SevenNet-l3i5 (machine-learned potential) run on TiSiO4 (titanium orthosilicate) [P2], uniaxial [001] strain of +1.5% finished: lowest q = 0 optical phonon frequency ν_opt (minus sign if imaginary) = 24.02 cm⁻¹
PET-OMat-S (machine-learned potential) run on CHf3N5W3 [P3m1] finished: lowest q = 0 optical phonon frequency ν_opt (minus sign if imaginary) = 60.24 cm⁻¹